DFT results

At the r2SCAN+rVV10 level, half-Heusler lanthanum platinum bismuthide (F$\bar{4}$3m) shows a fraction of incident sunlight absorbed by an opaque specimen of 51 %, a light transmittance τ$_{v}$ of a 10 nm layer of 24 % and an interband ε$_{2}$ averaged over 800–2500 nm of 11.
According to r2SCAN+rVV10, RhVSe$_{4}$ (Cm) has a fraction of incident sunlight absorbed by an opaque specimen of 57 %, a light transmittance τ$_{v}$ of a 10 nm layer of 26 %, a width of the energy range where the principal components of Re ε differ in sign of 0.00 eV and an interband ε$_{2}$ averaged over 800–2500 nm of 12.
At the r²SCAN level, Ag$_{2}$BrF$_{2}$ (Immm) shows a fraction of incident sunlight absorbed by an opaque specimen of 58 %, a light transmittance τ$_{v}$ of a 10 nm layer of 88 %, a width of the energy range where the principal components of Re ε differ in sign of 1.78 eV and an interband ε$_{2}$ averaged over 800–2500 nm of 5.1.
According to r2SCAN+rVV10, NaHgSb (P63mc) has a fraction of incident sunlight absorbed by an opaque specimen of 52 %, a light transmittance τ$_{v}$ of a 10 nm layer of 18 %, a width of the energy range where the principal components of Re ε differ in sign of 0.00 eV and an interband ε$_{2}$ averaged over 800–2500 nm of 9.5.
At the r2SCAN+rVV10 level, In2SnSe (I-42d) shows a fraction of incident sunlight absorbed by an opaque specimen of 60 %, a light transmittance τ$_{v}$ of a 10 nm layer of 35 %, a width of the energy range where the principal components of Re ε differ in sign of 0.00 eV and an interband ε$_{2}$ averaged over 800–2500 nm of 5.2.
According to r2SCAN+rVV10, mercury selenide (P4$_{2}$/mnm) has a fraction of incident sunlight absorbed by an opaque specimen of 72 %, a light transmittance τ$_{v}$ of a 10 nm layer of 54 %, a width of the energy range where the principal components of Re ε differ in sign of 0.00 eV and an interband ε$_{2}$ averaged over 800–2500 nm of 3.7.
According to r²SCAN, Sr$_{4}$PdPt$_{3}$ (Pmm2) has a fraction of incident sunlight absorbed by an opaque specimen of 54 %, a light transmittance τ$_{v}$ of a 10 nm layer of 36 %, a width of the energy range where the principal components of Re ε differ in sign of 0.00 eV and an interband ε$_{2}$ averaged over 800–2500 nm of 22.
According to r²SCAN, Na$_{2}$GaAs$_{2}$ (C2/m) has a fraction of incident sunlight absorbed by an opaque specimen of 66 %, a light transmittance τ$_{v}$ of a 10 nm layer of 46 %, a width of the energy range where the principal components of Re ε differ in sign of 0.74 eV and an interband ε$_{2}$ averaged over 800–2500 nm of 2.3.